Simulation summary

## Ba4ZrSe6 [#167], 600 K
r2SCAN+rVV10 results
wavenumber below which vibrational modes carry 50% of the heat current: 36 cm-1
wavenumber below which vibrational modes carry 90% of the heat current: 112 cm-1

## RbNdSe2 [#166], electrons as charge carriers
r2SCAN with spin–orbit coupling results
Seebeck coefficient α for a doping density of 1e+18/cm³ at 900 K: -679 μV/K
Seebeck coefficient α for a doping density of 1e+19/cm³ at 900 K: -481 μV/K
Seebeck coefficient α for a doping density of 1e+20/cm³ at 900 K: -286 μV/K
Seebeck coefficient α for a doping density of 1e+21/cm³ at 900 K: -118 μV/K

## Zr3Pt4Sb4 [#121]
DFT (r2SCAN) results
first moment of the normalized zirconium partial phonon density of states: 191 cm-1
first moment of the normalized platinum partial phonon density of states: 113 cm-1
first moment of the normalized antimony partial phonon density of states: 141 cm-1

## Cu2MgSiSe2S2 [#5]
DFT (r2SCAN) results
C46: 0.8 GPa